Within DFT (r2SCAN), migration of the oxygen interstitial in titanium disilicide (Cmcm) (highest saddle point on the [001] migration path, O adjacent to 3 Si and 1 Ti) is found to have a lower local-mode energy ħω_⊥ of oxygen transverse to the path (frozen host) of 49 meV and a ħω of O (stiffer of two modes perpendicular to the path, fixed host) of 89 meV.